Al₃CuMg₃Ge₂ (P6̄2m, No. 189); PBEsol; elastic constant C33: 140.8 GPa; elastic constant C44: 36.88 GPa; Poisson's ratio (Voigt–Reuss–Hill average): 0.256; longitudinal acoustic velocity (polycrystalline average): 5.821 km/s; vt (polycrystal): 3.332 km/s; elastic-constant Debye temperature TD: 426.5 K
Cu₃Nb₄ (P6/mmm, No. 191); PBEsol; elastic constant C33: 375.9 GPa; elastic constant C44: 71.19 GPa; Poisson's ratio (Voigt–Reuss–Hill average): 0.324; longitudinal acoustic velocity (polycrystalline average): 5.661 km/s; vt (polycrystal): 2.888 km/s; elastic-constant Debye temperature TD: 391.8 K
AuLaMgGe₂ (I4̄m2, No. 119); PBEsol; elastic constant C33: 113.9 GPa; elastic constant C44: 20.37 GPa; intraband plasma frequency ωp (isotropic average): 4.098 eV; basal-plane Drude plasma energy ħω_p: 3.305 eV; bulk resistivity × MFP, directional mean: 14.69 10⁻¹⁶ Ω m²; ρλ perpendicular to the c-axis: 23.64 10⁻¹⁶ Ω m²
Al₂AuPt₃Y₂ (P3m1, No. 156); PBEsol; elastic constant C33: 187.9 GPa; elastic constant C44: 54.58 GPa; Poisson's ratio (Voigt–Reuss–Hill average): 0.341; longitudinal acoustic velocity (polycrystalline average): 4.199 km/s; vt (polycrystal): 2.061 km/s; elastic-constant Debye temperature TD: 260.2 K